1. wurtzite AlN [P63mc], C on N's site next to Y on Al's site, charge 0, spin 1/2, about C3v symmetry, nucleus: N with 4 Al at 1.88 to 1.90 Å, 2.88 Å from the atom with the most spin, mean of 3 alike: PBEsol on HSE06 geometries isotropic part of the nitrogen-14 hyperfine tensor 5.91 MHz, axial part b of the ¹⁴N hyperfine interaction (A∥ = a_iso + 2b) 2.90 MHz, ¹⁴N NQCC 0.11 MHz, ∫(ρ↑ − ρ↓) dV over the atom's Voronoi cell 0.055 electrons